Calculated properties

| compound | symmetry | method | N(E) within ~0.2 eV of EF [states/eV per atom] | mean carrier speed at the Fermi energy [10⁵ m/s] |
|---|---|---|---|---|
| Au2PdSn | I-4m2, #119 | TM | 0.435 | 7.556 |